* CHCHCHCHCHCHO* → CHCHCCHCHCHO* + H* on Rh(100): RPBE//rev-vdW-DF2 (remark: not checked against measurements) reaction energy relative to isolated adsorbed species, without coadsorbate interactions 0.11 eV
* IrSi (iridium monosilicide) [Pnma, No. 62], freestanding 3.14-nm-thick (001)-oriented thin film, 40 atomic layers, both faces Si-terminated and cut 0.89 Å above the next Ir layer: PBEsol + non-self-consistent spin-orbit coupling on rescaled r2SCAN geometries DOS at EF 0.409 states/(eV atom)